When substitutional C at the Si site near the interface between SiO2 and the polar faces of 4H-SiC (3.2 Å inside 4H-SiC from interface 1, SiO2/4H-SiC on the (0001) Si face) is calculated with HISS (remark: one site in one model; shallow levels aren't counted), the stable charge across the gap of 4H-SiC is 0.00 e.
When the mean line of the regular Si atoms inside the Si0.75Ge0.25 in a stack of nitrided SiO2 on Si0.75Ge0.25(110) strained to Si is calculated with r2SCAN ΔSCF on HSE06 geometries (remark: one small model of the interface), the core-level Si 2p binding energy (from the valence band maximum of Si0.75Ge0.25, calibrated to one measured line) is 99.50 eV.
We ran LAK + defect scattering theory on a Pt vacancy in platinum dialuminide in Fm-3m (remark: not checked against measurements; spin-orbit coupling would change it) and found that its residual resistivity in the dilute limit is 7.16 μΩ cm per at.%.
We ran RPBE//rev-vdW-DF2 on CHCC adsorbed on the Al/Ir-terminated IrAl(110) surface (remark: the same calculation in rev-vdW-DF2 missed its lab check) and found that its formation energy (against CH4(g) and H2(g)) is 6.17 eV.
We ran HSE06 on r2SCAN geometries on an O atom (bonded to 3 In and 1 Zn; 3.23 Å from the defect) at interstitial H (charge -1; as a hydroxyl; nearest metals In at 2.6 Å, In at 2.7 Å, In at 3.0 Å, In at 3.0 Å and In at 3.1 Å) in amorphous indium gallium zinc oxide with an atomic ratio of In:Ga:Zn = 3:1:2 (remark: such values missed their lab check; a learned potential made the glass; the structure isn't a minimum in HSE06; it may ionize in a larger cell; metals trap two of the electrons, and in HSE06 such forms are almost never as stable as charge +1; includes a lasting rearrangement of the glass) and found that its quadrupole coupling C_Q of ¹⁷O is 3.27 MHz.
When interstitial C in alpha-Ga2O3 in R-3c is calculated with r2SCAN with HSE06 band edges (remark: a lower state may be missing), the zero phonon line (hole capture at charge -1) is 4.03 eV, the relaxation energy (hole capture at charge -1) is 1.38 eV, the mean phonon energy (hole capture at charge -1) is 75 meV, the lower bound on the Huang Rhys factor (hole capture at charge -1) is 18.4, the classical barrier to nonradiative capture (hole capture at charge -1) is 1.28 eV and the emission width at 300 K (hole capture at charge -1) is 0.80 eV.
When W monovacancy in a-WSi2 (avg. over sites) is calculated with RPBE on r2SCAN geometries (remark: not checked against measurements; a learned potential made the glass; sites were chosen for an easy hop of the host's atom), the formation energy (against bulk W) is 1.23 eV.
We ran transition-state theory on r2SCAN-D4//PBE0-D3(BJ) on the gas-phase reaction Zr(OMe)3(OiPr) → Zr(OH)(OMe)3 + propene (remark: not checked against measurements) and found that its log10 of the high-pressure rate constant in s⁻¹ (200 °C) is -13.7, its log10 of the high-pressure rate constant in s⁻¹ (300 °C) is -8.9 and its log10 of the high-pressure rate constant in s⁻¹ (400 °C) is -5.5.
We ran PBEsol on r2SCAN+rVV10 geometries on a superlattice of alternating rutile TiO2 and HfO2 layers in the (100) orientation (1 and 1 cation planes in turn, stress-free, space group Cmm2, the ideal rutile cell's axes) (remark: this method missed its lab check) and found that its optical permittivity along a is 5.62, its optical permittivity along b is 5.62 and its optical permittivity along c is 5.99.
We ran LDA on r2SCAN+rVV10 geometries on a vacancy of O at the 180° domain wall on (11-20) in R3c LiNbO3 (wall of Y type, charge +2, defect at (0.875, 0.25, 0.625) in the non-polar parent phase's rhombohedral cell, coverage of one defect per 82 Å² of wall) (remark: not checked against measurements) and found that its barrier for the same area of wall without the defect is 0.141 eV.
We ran LAK on r2SCAN geometries on a Zn atom (bonded to 4 O; 3.83 Å from the defect) at an O vacancy holding one H (charge -1; as H on metal; the missing O was bonded to 1 Ga and 2 Zn; nearest metals In at 1.6 Å, In at 1.8 Å, Zn at 1.9 Å, Zn at 3.5 Å and In at 3.6 Å) in amorphous indium gallium zinc oxide with an atomic ratio of In:Ga:Zn = 5:1:3 (remark: such values missed their lab check; a learned potential made the glass; it may ionize in a larger cell; metals trap two of the electrons, and in HSE06 such forms are almost never as stable as charge +1; the sign means little, as η is near 1) and found that its quadrupole coupling C_Q of ⁶⁷Zn is 17.9 MHz.
When yttrium hexaboride in Pm-3m (at the r2SCAN equilibrium geometry) is calculated with r2SCAN+SOC + Boltzmann transport with a constant relaxation time (remark: the same calculation in r2SCAN missed its lab check on Hall coefficients for a constant mean free path), the ordinary weak-field Hall coefficient at 295 K (negative if electron-like) is -3.80 ×10⁻¹⁰ m³/C.